With DFT (LDA), we obtain for hcp metallic silver (+2% biaxial strain in the (11-20) plane) a mean density of states in a window of roughly ±0.2 eV centred on E_F of 0.272 states/eV per atom, an average band velocity magnitude at E_F of 13.79 10⁵ m/s, a strain-induced change in total energy of 8.401 meV per atom and an average in-plane stress (tensile positive) of 4.259 GPa.